First-principles data

crystal	system	theory	remark	result
amorphous HfO2 surface with an OH density of 6.7 nm⁻²	reaction Hf(NMe2)4 → HfC8H24N4(H)* (in which the surface's O-H bond parts, with what it took from the surface in brackets; Hf(NMe2)4 = tetrakis(dimethylamido)hafnium) at a full inhibitor layer of pivalic acid (bound by tBuCOOH + OH* → C5H9O2* + H2O; 3.3 per nm²), 1.19 nm² supercell, gas pressure 10 Pa	transition-state theory on rev-vdW-DF2//r2SCAN+rVV10	not checked against measurements; a product has no bond to the surface, and might desorb; an unconfirmed saddle; one patch of a glass that a learned potential made; the product can fall back, so it assumes a further step that takes 1 s; with estimated vibrations	common logarithm of the net per-site reaction rate in s⁻¹ at 150 °C, competition from other reactions ignored -31.1; common logarithm of the net per-site reaction rate in s⁻¹ at 250 °C, competition from other reactions ignored -29.1; common logarithm of the net per-site reaction rate in s⁻¹ at 350 °C, competition from other reactions ignored -27.8
clean Ru(0001) surface	reaction HfCp(OMe)3 → Hf(C5H5)(OMe)2* + OMe* (HfCp(OMe)3 = (cyclopentadienyl)trimethoxohafnium) at a full inhibitor layer of butanethiol (bound by BuSH → C4H9S* + ½ H2; 5.7 per nm²), 1.57 nm² supercell, gas pressure 10 Pa	transition-state theory on r2SCAN+rVV10	not checked against measurements; a structure isn't fully relaxed; from a constrained structure, not a true saddle; the final products' energy is unknown; with estimated vibrations	common logarithm of the net per-site reaction rate in s⁻¹ at 150 °C, competition from other reactions ignored -81.1; common logarithm of the net per-site reaction rate in s⁻¹ at 250 °C, competition from other reactions ignored -66.7; common logarithm of the net per-site reaction rate in s⁻¹ at 350 °C, competition from other reactions ignored -56.8
clean W(110) surface	reaction [C3H9O3Si]* + HfCl4 → Cl* + [C3H9O3Si]HfCl3* at a full inhibitor layer of trimethoxy(phenyl)silane (bound by SiPh(OMe)3 → SiC9H13O3* + ½ H2; 1.3 per nm²), 1.48 nm² supercell, gas pressure 10 Pa	transition-state theory on optB88-vdW//r2SCAN+rVV10	not checked against measurements; a lower path may exist; from a constrained structure, not a true saddle; the product can fall back, so it assumes a further step that takes 1 s; the top may be a constrained point on the way into the layer; with estimated vibrations	common logarithm of the net per-site reaction rate in s⁻¹ at 150 °C, competition from other reactions ignored 1.1; common logarithm of the net per-site reaction rate in s⁻¹ at 250 °C, competition from other reactions ignored 0.0; common logarithm of the net per-site reaction rate in s⁻¹ at 350 °C, competition from other reactions ignored -2.1
methylated amorphous SiO2 with 2.8 × 10¹⁴ Si-CH3/cm² and 1.4 × 10¹⁴ OH/cm² (SiOCH model)	reaction OH* + aniline → NHPh* + H2O, 1.45 nm² supercell, gas pressure 10 Pa	transition-state theory on ωB97M-V//r2SCAN+rVV10	r2SCAN+rVV10 missed its lab check on sticking probabilities; one patch of a glass that a learned potential made; the slab may have a lower form; with estimated vibrations	common logarithm of the net per-site reaction rate in s⁻¹ at 150 °C, competition from other reactions ignored -11.2; common logarithm of the net per-site reaction rate in s⁻¹ at 250 °C, competition from other reactions ignored -9.4; common logarithm of the net per-site reaction rate in s⁻¹ at 350 °C, competition from other reactions ignored -8.1; common logarithm of the net per-site reaction rate in s⁻¹ at 450 °C, competition from other reactions ignored -7.2
pristine (100) surface of TiN	reaction [CH3O]* + Ru(EtCp)2 → EtCp* + [CH3O]Ru(EtCp) (Ru(EtCp)2 = bis(ethylcyclopentadienyl)ruthenium) at a full inhibitor layer of trimethoxy(propyl)silane (bound by Si(nPr)(OMe)3 → SiC5H13O2* + CH3O*; 1.7 per nm²), 1.78 nm² supercell, gas pressure 10 Pa	transition-state theory on optB88-vdW//r2SCAN+rVV10	not checked against measurements; from a constrained structure, not a true saddle; its electronic state is in doubt; the final products' energy is unknown; with estimated vibrations	common logarithm of the net per-site reaction rate in s⁻¹ at 150 °C, competition from other reactions ignored -62.6; common logarithm of the net per-site reaction rate in s⁻¹ at 250 °C, competition from other reactions ignored -50.8; common logarithm of the net per-site reaction rate in s⁻¹ at 350 °C, competition from other reactions ignored -42.8
non-crystalline Si3N4 with 4.3 surface NH2 and 4.3 surface NH per square nanometer	reaction [C5H7O2]* + Mo(CO)6 → [C5H7O2]Mo(CO)5* + CO at a full inhibitor layer of acetylacetone (enol) (bound by Hacac + NH2* → C5H7O2* + NH3; 3.4 per nm²), 1.16 nm² supercell, gas pressure 10 Pa	transition-state theory on optB88-vdW//r2SCAN+rVV10	not checked against measurements; its edge-sharing tetrahedra may be unusually reactive; one patch of a glass that a learned potential made; the slab has a lower form; with estimated vibrations	common logarithm of the net per-site reaction rate in s⁻¹ at 150 °C, competition from other reactions ignored -5.9; common logarithm of the net per-site reaction rate in s⁻¹ at 250 °C, competition from other reactions ignored -4.7; common logarithm of the net per-site reaction rate in s⁻¹ at 350 °C, competition from other reactions ignored -3.8
p(2×2) asymmetric-dimer structure of clean Si(100)	reaction SiH3Me → SiH2Me* + H* (SiH3Me = methylsilane), 1.18 nm² supercell, gas pressure 10 Pa	transition-state theory on optB88-vdW//r2SCAN+rVV10	r2SCAN+rVV10 missed its lab check on sticking probabilities; a lower path may exist	common logarithm of the net per-site reaction rate in s⁻¹ at 150 °C, competition from other reactions ignored 2.8; common logarithm of the net per-site reaction rate in s⁻¹ at 250 °C, competition from other reactions ignored 2.4; common logarithm of the net per-site reaction rate in s⁻¹ at 350 °C, competition from other reactions ignored 2.2; common logarithm of the net per-site reaction rate in s⁻¹ at 450 °C, competition from other reactions ignored 2.0
bare Cu(111)	reaction SiMe3(NMe2) → SiMe3* + NMe2* (SiMe3(NMe2) = (dimethylamino)trimethylsilane), 0.88 nm² cell, gas at 10 Pa	transition-state theory on r2SCAN+rVV10	this method missed its lab check on sticking probabilities; the product can fall back, so it assumes a further step that takes 1 s; with estimated vibrations	common logarithm of the net per-site reaction rate in s⁻¹ at 150 °C, competition from other reactions ignored -10.8; common logarithm of the net per-site reaction rate in s⁻¹ at 250 °C, competition from other reactions ignored -9.1; common logarithm of the net per-site reaction rate in s⁻¹ at 350 °C, competition from other reactions ignored -9.4; common logarithm of the net per-site reaction rate in s⁻¹ at 450 °C, competition from other reactions ignored -9.9
amorphous Al2O3 surface with an OH density of 7.2 nm⁻²	reaction O-H* + MoO2Br2 → O-MoO2Br* + HBr at a full inhibitor layer of aniline (bound by aniline + OH* → C6H6N* + H2O; 4.5 per nm²), less one molecule per cell,, 1.11 nm² supercell, gas pressure 10 Pa	transition-state theory on optB88-vdW//r2SCAN+rVV10	not checked against measurements; from a constrained structure, not a true saddle; one patch of a glass that a learned potential made; the products lie above the transition state; the slab has a lower form; with estimated vibrations	common logarithm of the net per-site reaction rate in s⁻¹ at 250 °C, competition from other reactions ignored -4.7; common logarithm of the net per-site reaction rate in s⁻¹ at 400 °C, competition from other reactions ignored -3.8; common logarithm of the net per-site reaction rate in s⁻¹ at 550 °C, competition from other reactions ignored -3.2
surface product of Ru(tmm)(CO)3 + O-H* → O-Ru(CO)3(tmm·H)* on a-Ta2O5 with 4.7 OH sites per square nanometer	reaction Ru(CO)3(tmm·H)* + H2 → RuH(CO)3(tmm·H)* + H* (with that H on an atom that held the fragment, and then RuC7H8O3 leaves to the gas), 1.27 nm² supercell, gas pressure 10 Pa	transition-state theory on rev-vdW-DF2//r2SCAN+rVV10	not checked against measurements; an upper limit; one patch of a glass that a learned potential made; the slab has a lower form	common logarithm of the net per-site reaction rate in s⁻¹ at 150 °C, competition from other reactions ignored -6.6; common logarithm of the net per-site reaction rate in s⁻¹ at 250 °C, competition from other reactions ignored -4.6; common logarithm of the net per-site reaction rate in s⁻¹ at 350 °C, competition from other reactions ignored -3.3; common logarithm of the net per-site reaction rate in s⁻¹ at 450 °C, competition from other reactions ignored -2.3
amorphous TiO2 surface with an OH density of 4.1 nm⁻²	reaction O-H* + Ru(EtCp)2 → O-Ru(EtCp)* + EtCpH (Ru(EtCp)2 = bis(ethylcyclopentadienyl)ruthenium) at a full inhibitor layer of butanethiol (bound by BuSH + OH* → C4H9S* + H2O; 2.7 per nm²), 1.46 nm² supercell, gas pressure 10 Pa	transition-state theory on rev-vdW-DF2//r2SCAN+rVV10	not checked against measurements; an unconfirmed saddle; one patch of a glass that a learned potential made; the separated products may be too high; with estimated vibrations	common logarithm of the net per-site reaction rate in s⁻¹ at 150 °C, competition from other reactions ignored -21.1; common logarithm of the net per-site reaction rate in s⁻¹ at 250 °C, competition from other reactions ignored -17.4; common logarithm of the net per-site reaction rate in s⁻¹ at 350 °C, competition from other reactions ignored -14.8
clean Mo(110) surface	reaction MoO2Cl2 → MoO2Cl* + Cl* at a full inhibitor layer of trimethoxy(phenyl)silane (bound by SiPh(OMe)3 → SiC9H13O3* + ½ H2; 1.3 per nm²), 1.54 nm² supercell, gas pressure 10 Pa	transition-state theory on optB88-vdW//r2SCAN+rVV10	not checked against measurements; an unconfirmed saddle; the product can fall back, so it assumes a further step that takes 1 s; with estimated vibrations	common logarithm of the net per-site reaction rate in s⁻¹ at 250 °C, competition from other reactions ignored 3.7; common logarithm of the net per-site reaction rate in s⁻¹ at 400 °C, competition from other reactions ignored 3.0; common logarithm of the net per-site reaction rate in s⁻¹ at 550 °C, competition from other reactions ignored 2.5